Computed values

Formula & Case & Functional & Bond length P-N (the shortest at the defect) [Å] & Mean distance from C to 3 N neighbours (for the defect's C) [Å] \\
\hline
β-Si$_3$N$_4$ & P replacing Si complexed with C replacing Si, C1 geometry, q = 0 & PBEsol at r2SCAN's lattice & 1.550 & 1.443 \\